{"compound": "reaction CoCl2* + Si* → CoCl* + SiCl* on Co/Si-terminated CoSi(100) precovered with 13.7 Si per nm²", "system": "1.17 nm² surface supercell", "method": "harmonic transition-state theory on optB88-vdW//rev-vdW-DF2", "remark": "the same calculation in rev-vdW-DF2 missed its lab check on clean surfaces' barriers; the surface itself rearranges; the layer rearranges into a higher form than its reference, and a lower one may exist; the barrier may be too high, as the path starts above the reactants' lowest state; a lower path, on which other bonds change too, may exist; the path may rise further; the barrier may be too low, as DFT didn't follow the whole path; only an estimate, as no saddle converged", "log10 of the reverse rate constant in s⁻¹ at 300 °C, per site at unit coverages": -3.3}
{"compound": "alpha-quartz silicon dioxide", "system": "S–vacancy complex (SO–VO), charge -1, spin 1/2, about C1 symmetry, nucleus: Si with 4 O at 1.58 to 1.62 Å, 5.18 Å from the atom with the most spin", "method": "HSE06", "remark": "a lower, rearranged state exists; the isotropic part lacks core polarization", "eigenvalue of A(²⁹Si) closest to zero [MHz]": -16.4, "intermediate-magnitude principal value of the ²⁹Si hyperfine tensor [MHz]": -16.6, "²⁹Si principal hyperfine coupling constant of largest magnitude [MHz]": -20.4}
{"compound": "substitutional S on the Al sublattice at the Σ3 (112)[1-10] symmetric tilt boundary in L12 Al3Sc", "system": "boundary loaded with 0.61 solute atoms per nm²", "method": "PBEsol", "remark": "not checked against measurements", "segregation energy from the same sort of site in bulk Al3Sc (negative if bound) at the most stable site [eV]": -1.39}
{"compound": "reaction AlCpCl* → Al(Cp)* + Cl* on Al-terminated D023-ZrAl3(110)", "method": "harmonic transition-state theory on r²SCAN+rVV10//rev-vdW-DF2", "remark": "the same calculation in rev-vdW-DF2 missed its lab check on barriers", "base-10 logarithm of the forward reaction rate constant in s⁻¹ at 200 °C": 11.1, "base-10 logarithm of the forward reaction rate constant in s⁻¹ at 300 °C": 11.4, "base-10 logarithm of the forward reaction rate constant in s⁻¹ at 400 °C": 11.6, "log10 of the reverse rate constant in s⁻¹ at 300 °C, per site at unit coverages": 10.6}
{"compound": "elementary step CHCHCHCHCCHCH* + O* → CHCHCCHCHCHC* + OH* on Rh(100)", "method": "optB88-vdW//rev-vdW-DF2", "remark": "not checked against measurements", "reaction energy with each species adsorbed separately [eV]": -0.13}
{"compound": "CH3NCH(ads) → CH3N(ads) + CH(ads) on mixed-terminated (Si/Ti) Ti5Si3(0001)", "method": "RPBE//rev-vdW-DF2", "remark": "not checked against measurements; the program warned about an electronic state", "reaction energy with each species adsorbed separately [eV]": -1.05}
{"compound": "In-Ga-O in the amorphous phase (In:Ga at. ratio 2:1)", "system": "H atom (neighbours In at 1.76 Å (which has 5 O), In at 2.43 Å (6 O); nearest O at 2.41 and 2.65 Å) at an O vacancy holding one H (charge -1; as H on metal; the missing O was bonded to 2 In and 1 Ga; nearest metals In at 1.6 Å, Ga at 1.8 Å, In at 2.2 Å, In at 3.5 Å and In at 3.5 Å)", "method": "HSE06 on r²SCAN geometries", "remark": "such values missed their lab check, which had only other elements; a learned potential made the glass; it may ionize in a larger cell; metals trap two of the electrons, and in HSE06 such forms are almost never as stable as charge +1", "C_Q(²H) [MHz]": 0.049, "asymmetry parameter η of the electric field gradient tensor": 0.10}
{"compound": "gallium(III) nitride", "system": "Be–P complex (BeGa–PN), charge -1, atom: P with 1 Be at 2.08 Å and 3 Ga at 2.20 to 2.21 Å, part of the defect", "method": "r²SCAN", "ground-state Bader charge of P [e]": -1.21}
{"compound": "gaseous Os(OH)2", "system": "name: dihydroxoosmium", "method": "G0W0@ωB97X-D3(BJ)//ωB97X-D3(BJ)", "remark": "not checked against measurements; a ground state's spin is unsure", "ionization energy of occupied level 1, counted from the highest, degenerate levels grouped [eV]": 8.2, "ionization energy of occupied level 2, counted from the highest, degenerate levels grouped [eV]": 8.6, "ionization energy of occupied level 3, counted from the highest, degenerate levels grouped [eV]": 9.0, "ionization energy of occupied level 4, counted from the highest, degenerate levels grouped [eV]": 9.3, "ionization energy of occupied level 5, counted from the highest, degenerate levels grouped [eV]": 9.5, "ionization energy of occupied level 6, counted from the highest, degenerate levels grouped [eV]": 10.2}
{"compound": "a free-standing (110) film of 6 cation layers cut from rutile (P42/mnm) TiO2", "system": "2×1 cell, bare, doped with 1 La for Ti and 1 interstitial H per 38 Å² cell, dopants in the second cation layer", "method": "LDA on r²SCAN+rVV10 geometries", "remark": "not checked against measurements", "solution energy (taking up hexagonal La2O3 and H2O and giving off rutile TiO2) [eV per La]": 0.600, "doping-induced change in the vacuum level difference (dopant-side surface minus opposite surface) [eV]": 0.50}
{"compound": "In-Zn-O in the amorphous phase (In:Zn at. ratio 1:3)", "system": "O atom (bonded to 1 In and 3 Zn; to 1 In and 2 Zn without the defect; 3.13 Å from the defect) at an O vacancy with one H 3.7 Å away (charge -1; as H on metal; the missing O was bonded to 4 Zn; the metals nearest to the vacant site are Zn at 1.3 Å, Zn at 1.7 Å, Zn at 1.7 Å, Zn at 2.8 Å and In at 3.3 Å)", "method": "LAK on r²SCAN geometries", "remark": "such values missed their lab check; a learned potential made the glass; it may ionize in a larger cell; metals trap two of the electrons, and in HSE06 such forms are almost never as stable as charge +1; includes a lasting rearrangement of the glass", "oxygen-17 quadrupolar coupling C_Q [MHz]": 2.03}
{"compound": "In-Zn-O in the amorphous phase (In:Zn at. ratio 5:1)", "system": "O atom (bonded to 4 In at 2.14 to 2.39 Å), pristine, quenched model 6", "method": "r²SCAN", "remark": "such values missed their lab check; a learned potential made the glass", "oxygen-17 quadrupolar coupling C_Q [MHz]": 2.13, "asymmetry parameter η of the electric field gradient tensor": 0.25}
{"compound": "cubic gallium(III) arsenide", "space_group": "No. 216", "system": "Bi substituting for As at the As core of a 30° Shockley partial, Burgers vector 1/6⟨112⟩, line along ⟨110⟩, glide plane (111), core structure: glide set, with its core atoms paired along the line, one defect per 16.0 Å of line", "method": "r²SCAN", "remark": "this method missed its lab check in Si", "binding energy to the dislocation (positive = attractive) at a Fermi level 0.1 eV above the VBM [eV]": 0.39, "binding energy to the dislocation (positive = attractive) at a Fermi level 0.65 eV above the VBM [eV]": 0.48}
{"compound": "amorphous oxide with a metal composition of In:Ga:Zn = 3:2:1", "system": "O atom (bonded to 2 In, 1 Ga and 1 Zn; 3.97 Å from the defect) at interstitial H (charge -1; as a hydroxyl; nearest metals In at 2.6 Å, In at 2.6 Å, Ga at 2.7 Å, In at 2.7 Å and Ga at 3.0 Å)", "method": "r²SCAN", "remark": "not checked against measurements; a learned potential made the glass; it may ionize in a larger cell; metals trap two of the electrons, and in HSE06 such forms are almost never as stable as charge +1; without the cell's charged background, about 0.2 eV higher per unit of positive charge; with the core hole its sign may differ", "initial-state contribution to the O 1s binding energy shift from the average over O atoms in the defect-free film [eV]": -0.24, "initial-state contribution to the O 1s binding energy shift, referenced to the same atom with no defect present [eV]": -0.05}
{"compound": "a single Co adatom on Ag(111) under 3% of biaxial tension", "method": "r²SCAN+rVV10", "minimum adatom–Ag distance in the ground-state adsorption geometry [angstrom]": 2.56, "perpendicular height over the clean surface's highest atom, in the most favorable site [angstrom]": 1.82, "net Bader charge at the lowest-energy adsorption site [e]": 0.19, "size of the adatom's Hirshfeld spin moment at its lowest-energy binding site [Bohr magnetons]": 2.16, "hcp-hollow energy minus fcc-hollow energy [eV]": 0.002}
{"compound": "hydrolytic cleavage of Si(OH)2F-CH3 (model cluster for low-k SiOCH) at its Si–C bond with the aid of NH3 in aqueous medium", "system": "associative pathway, 3 additional explicit waters, etchant concentration 1 mol/L", "method": "PBE0-D3(BJ)/SMD//B3LYP-D4", "remark": "this method missed its lab check", "Gibbs free energy of the reactant complex relative to the separated reactants at 25 °C [kJ/mol]": 7.9, "ΔG‡(TS1) vs. separated reactants (Si–O formation + H transfer, 25 °C) [kJ/mol]": 50.6, "free energy of the adduct intermediate relative to the isolated reactants at 25 °C [kJ/mol]": 34.2, "G_rel(TS2) at 25 °C (Si–C bond rupture and H transfer, separated reactants = 0) [kJ/mol]": 146.6, "product-complex free energy at 25 °C, referenced to the free reactants [kJ/mol]": -76.4}
{"compound": "the reaction Ir(cod)(Cp)* → Ir(cod)* + (Cp)* on Ir(111) precovered with 1.2 (Cp) per nm²", "system": "1.61 nm² cell, cod: 1,5-cyclooctadiene", "method": "RPBE//rev-vdW-DF2", "remark": "any barrier to entering the layer is left out; DFT didn't follow the whole path", "apparent activation energy relative to the gas-phase reactant [eV]": 1.97}
{"compound": "amorphous Ga2O3", "system": "O atom (bonded to 3 Ga at 1.83 to 2.18 Å), defect-free, quenched sample 8", "method": "r²SCAN", "remark": "such values missed their lab check; a learned potential made the glass", "oxygen-17 quadrupolar coupling C_Q [MHz]": 5.94, "asymmetry parameter η of the electric field gradient tensor": 0.36}
{"compound": "bare α-Al2O3(0001)", "system": "one impact of a neutral 25 eV Ar atom, incident along the normal, aimed at a point 0.1 Å from the highest Al atom, on a line that passes 0.10 Å from Al at the top and 1.61 Å from O 0.1 Å below the top, slab at 0 K, at the moment of the greatest force on the projectile", "method": "RPBE on r²SCAN geometries", "remark": "not checked against measurements; one trajectory, not a mean", "PE vs. resting slab + distant projectile [eV]": 13.27}
{"compound": "wurtzite GaN with Sr on 4.17% of the cation sites and Hf on 4.17% of the cation sites", "system": "stress-free, one quasi-random Ga44Sr2Hf2N48 cell, uniform polarization reversal through the layered hexagonal structure", "method": "r²SCAN+rVV10", "mean anion displacement relative to the cations [angstrom]": 1.268, "anion effective charge Z_eff averaged over its displacement [e]": -2.98}
{"compound": "cubic tungsten", "space_group": "No. 229", "system": "ruthenium atoms randomly occupying tungsten lattice sites, c = 12.0/100 per lattice site, no phonons, direction-averaged", "method": "r²SCAN + Kubo-Greenwood on PBEsol geometries", "electrical resistivity in the T → 0 limit [micro-ohm cm]": 36.0, "residual resistivity per unit defect concentration [μΩ cm per % of sites]": 3.0}
{"compound": "reaction Co(EtCp)2(g) + 14 H2O2(g) → Co(s) + 14 CO2(g) + 23 H2(g)", "method": "r²SCAN+rVV10//rev-vdW-DF2", "remark": "this method missed its lab check, putting depositions too far uphill", "ZPE-uncorrected reaction energy (electronic energies only) [eV]": -34.59, "Gibbs reaction energy at 200 °C, all gases at 1 bar each [eV]": -51.17, "Gibbs reaction energy at 300 °C, all gases at 1 bar each [eV]": -53.72, "Gibbs reaction energy at 400 °C, all gases at 1 bar each [eV]": -56.30}
{"compound": "hexagonal hafnium diboride", "space_group": "No. 191", "system": "molybdenum impurity atoms dissolved, chemical-potential range limited by precipitation of the pure elements or by vacancies forming spontaneously, without other compounds as competing phases", "method": "RPBE on r²SCAN geometries", "remark": "not checked against measurements; may not be converged with the cell's size; this route is in doubt", "Q_int (equilibrium, Hf-rich, from the most stable site) [eV]": 12.32, "Q_int (equilibrium, B-rich, from the most stable site) [eV]": 15.26}
{"compound": "cubic gallium(III) phosphide", "space_group": "No. 216", "system": "P knock-on, 20.6 eV transferred to an atom coordinated to 4 Ga, single event, 144 atoms per cell, 0 K, initial momentum along [-0.08 -1 -0.75], 33° off the direction to a bonded atom, P lying 3.8 Å downrange at a lateral offset of 0.6 Å", "method": "r²SCAN", "remark": "not checked against measurements", "maximum potential energy along the trajectory relative to the perfect crystal [eV]": 16.38}
{"compound": "SiO2 on the (001) surface of Si0.5Ge0.5 constrained in plane to the silicon lattice", "system": "O atom (bonded to 2 Si at 1.60 to 1.70 Å with an angle of 132°; 3.4 Å from the defect's centre; 1.7 Å into the Si0.5Ge0.5 from the interface) at interstitial H (charge -1; 3.3 Å into the Si0.5Ge0.5 from the interface) in a stack", "method": "PBEsol ΔSCF on HSE06 geometries", "remark": "atoms' shifts narrowly missed their lab check; one small model of the interface; the alloy is an ordered stand-in; includes this model's interface dipole", "O 1s XPS peak shift toward higher binding energy from the average position inside the amorphous SiO2 before the defect is introduced [eV]": -2.54, "ΔE_init(O 1s) relative to the mean binding energy inside defect-free a-SiO2 [eV]": -1.06, "total minus initial-state O 1s BE shift, both measured from the mean line inside the amorphous SiO2 with the defect absent [eV]": -1.48}
{"compound": "a-InGaZnO4 functionalized with OH at 6.9 groups/nm²", "system": "Mo atom (in F4HMoO; bonded to 4 F and O, and to 2 O of the surface) of the adsorbed product of the step O-MoF5* + H2O → O-MoF4(OH)* + HF (earlier: MoF6 binds at O-H and loses F as HF), adsorbate coverage of 0.86 per nm²", "method": "HSE06 ΔSCF on r²SCAN+rVV10 geometries", "remark": "its lab check passed, but had no case like this; one small patch, and a learned potential made the glass; the surface is metastable, as it has a lower form; its calibration, in a metal, may not carry over; the product may have lower forms; less sure, as electrons probably drifted into a level that the hole pulls down; functionals disagree widely; less sure for a transition metal in a compound", "BE(Mo 3d5/2) relative to E_vac of the surface prior to adsorption (single-line experimental calibration) [eV]": 240.01}
{"compound": "Al2O3/Al0.25Ga0.75N(0001)", "system": "Ga atom (bonded to 1 O at 1.93 Å and 3 N at 1.94 to 1.95 Å; bonded to the added O; 1.6 Å into the Al0.25Ga0.75N from the interface at the N face (000-1) of Al0.25Ga0.75N) at an N dangling bond (backed by three Ga) with O in place of the N (charge 0; 1.2 Å into the Al0.25Ga0.75N from the interface at the N face (000-1) of Al0.25Ga0.75N) in a stack", "method": "PBEsol ΔSCF on HSE06 geometries", "remark": "atoms' shifts narrowly missed their lab check; one small model of the interface; the glass has partly ordered", "Ga 2p CLS vs. the same atom with the defect absent [eV]": 0.17, "ΔEB^initial(Ga 2p) vs. the same atom without the defect [eV]": 0.07, "final-state (screening) contribution to the Ga 2p binding energy shift relative to the same atom in the defect-free structure [eV]": 0.10}
{"compound": "clean Si(111) (2×2) reconstructed with adatoms", "system": "reaction SiF4(g) → SiF3* + F* (dissociative adsorption; SiF3 goes to the Si rest atom and F to the Si adatom) at an adatom and the nearest rest atom (bare Si and bare Si), 1.54 nm² surface cell", "method": "r²SCAN+rVV10", "remark": "its k-points omit Γ, so the gap may be too wide", "ε_HOMO of the starting slab relative to the vacuum level [eV]": -5.12, "E_LUMO of the slab vs. vacuum (before the step) [eV]": -4.34}
{"compound": "cleavage of the Si–N bond of the silicon nitride cluster model Si(OH)3-NH2 by H3PO4 in aqueous solution", "system": "etchant at 1 mol/L, no additional explicit waters, associative path", "method": "ωB97M-V/SMD//B3LYP-D4", "remark": "this method missed its lab check; ωB97M-V's Si-N barriers are far below those from measured etch rates", "ΔG‡ at 25 °C (maximum rise in G from the reactants or any prior minimum) [kJ/mol]": 21.8, "log10 k (Eyring, per bond, k in s⁻¹, 25 °C, 1 M etchant)": 9.0}
{"compound": "reaction of RuOF4 with H2O2 to form RuO(OOH)F3 and HF in the gas phase", "method": "PBE0-D3(BJ)//ωB97X-D3(BJ)", "remark": "the same calculation in ωB97M-V missed its lab check on activation energies", "singlet TS enthalpy relative to isolated reactants (T = 298 K) [kJ/mol]": -3.2}
{"compound": "rutile stannic oxide", "system": "Ru incorporated on the Sn sublattice (RuSn), charge +1, spin 3/2, about D2h symmetry, nucleus: Ru with 6 O at 1.95 to 1.98 Å, part of the defect and with the most spin", "method": "HSE06", "remark": "transition-metal guests' couplings missed their lab check; the orbital term is left out, and may be large", "smallest-magnitude principal value of the ¹⁰¹Ru hyperfine tensor [MHz]": 63.9, "principal component of the ruthenium-101 hyperfine interaction with the second-largest magnitude [MHz]": 68.2, "largest-magnitude principal value of the ¹⁰¹Ru hyperfine tensor [MHz]": 68.5, "core-polarization contribution to the ¹⁰¹Ru Fermi-contact hyperfine term [MHz]": 21.1}
{"compound": "Se atom taking the place of an N dangling-bond atom backed by two Al and one Ga, near the interface of SiO2 deposited on polar-face Al0.25Ga0.75N", "system": "interface 2 (SiO2 on N-polar Al0.25Ga0.75N(000-1)), 1.0 Å into the Al0.25Ga0.75N", "method": "HISS", "remark": "one site in one model; not checked against measurements", "passivation reaction energy (negative if exothermic) exchanging atoms with trigonal Se and N2 molecules (Fermi level at mid-gap of Al0.25Ga0.75N) [eV]": -0.30}